First-principles data

r²SCAN+rVV10 run on Si(100)-(2×1):H with one H bonded to each Si of every dimer, gain peak (mostly the antisymmetric C-H stretch of CH3 bonded to C) in the infrared difference spectrum (after less before, reacting groups only, field normal to the surface, 20 cm-1 line width) of the step Si-H* + Ru(EtCp)(dmpd) → Si-Ru(EtCp)* + Hdmpd (dmpd = 2,4-dimethylpentadienyl), 1.2 nm² surface cell (remark: not checked against measurements; the product may have lower forms) finished: IR band strength gained per cell, quoted for a single line with the same peak height = 4.7 km/mol
RPBE//r²SCAN+rVV10 run on m-HfO2(-111) carrying 2.3 terminal OH/nm², 2.3 bridging OH/nm² and 2.3 H2O/nm², reaction O-H* + SiH(NMe2)3 → O-SiH(NMe2)2* + HNMe2 (first ligand exchange), 1.31 nm² supercell (remark: r2SCAN+rVV10 missed its lab check on barriers) finished: E_act, greatest rise from an energy minimum to a first-order saddle point = 1.44 eV, transition-state energy relative to the separated reactants = 2.09 eV, backward barrier, largest climb from a minimum to a saddle = 1.83 eV, energetic span δE, max(Ej − Ei) with state j after state i, desorption included = 2.09 eV
DFT-PBEsol run on theta-Al2O3, migration of the Hf_Al–V_Al pair, path: the lowest for long-range travel along one line, charge -2 (remark: not checked against measurements) finished: barrier height for migration = 2.24 eV
binary-encounter-Bethe (BEB) theory on Hartree-Fock orbitals with an ωB97M-V threshold run on gaseous La(NH2)(OiPr)2, name: amidodiisopropoxolanthanum (remark: not checked against measurements) finished: total cross section for ionization by electron impact at 70 eV = 26.9 Å², total cross section for ionization by electron impact at 100 eV = 26.5 Å², total cross section for ionization by electron impact at 200 eV = 21.4 Å², total cross section for ionization by electron impact at 500 eV = 12.7 Å², total cross section for ionization by electron impact at 1000 eV = 7.71 Å²